DFT results

At the HSE06 hybrid DFT level, rhombohedral CaCO<sub>3</sub> (R32) shows a theoretical smallest direct gap of 7.44 eV.

At the HSE06 hybrid DFT level, tetragonal Ba<sub>2</sub>PtH<sub>6</sub> (I4/mmm) shows a magnetization M of 0.0 Bohr magnetons per atom.

According to HSEsol, orthorhombic AgMg<sub>2</sub>AlS<sub>4</sub> (Pmn2<sub>1</sub>) has a theoretical smallest direct gap of 3.81 eV, a crystal density of 2.99 g/cm^3 and an energy above the convex hull of competing phases of 21 meV/atom.

At the HSE06 hybrid DFT level, cubic TiVF<sub>6</sub> (Fm-3m) shows a theoretical band gap of 1.8 eV.

At the r2SCAN with independent particles and HSE06's gap, at long wavelengths level, orthorhombic SrZrF<sub>6</sub> (Cmme) (gap: HSE06, wavelength: 589, thickness: 500) shows a long-wavelength refractive index (IPA) of 1.53 and a long-wavelength birefringence in the independent-particle approximation of 0.020.

According to r2SCAN+U, Cs2MnFeO4 (I-4) has a crystal density of 5.06 g/cm^3.

At the r2SCAN meta-GGA level, tetragonal KTaF<sub>6</sub> (P4<sub>2</sub>/mcm) shows a crystal density of 4.14 g/cm^3, an energy above the convex hull of competing phases of -42 meV/atom and an E<sub>coh</sub> of 5.27 eV per atom.

According to HSE06 hybrid DFT, tetragonal K<sub>2</sub>TlVO<sub>4</sub> (I-42m) has a theoretical smallest direct gap of 3.98 eV.

At the r2SCAN meta-GGA level, triclinic Na<sub>4</sub>NiO<sub>4</sub> (P-1) shows an energy above the convex hull of competing phases of 32 meV/atom and an E<sub>coh</sub> of 3.60 eV per atom.

Experiment gives ScCuSi (TiNiSi type, Pnma) a density of 4.81 g/cm³ (X-ray density, X-ray diffraction). According to r2SCAN meta-GGA, hexagonal ScCuSi (P6<sub>3</sub>mc) has a crystal density of 4.83 g/cm^3, an E<sub>coh</sub> of 4.89 eV per atom and a density of states at the Fermi energy of 0.12 per eV per atom.

At the r2SCAN meta-GGA level, orthorhombic MgMnPt (Pnma) shows a formation energy per atom of -0.6 eV per atom.

At the r2SCAN+rVV10 level, LiAuI3Cl (Pc) (no spin) shows a crystal density of 5.58 g/cm^3 and an E<sub>coh</sub> of 2.50 eV per atom.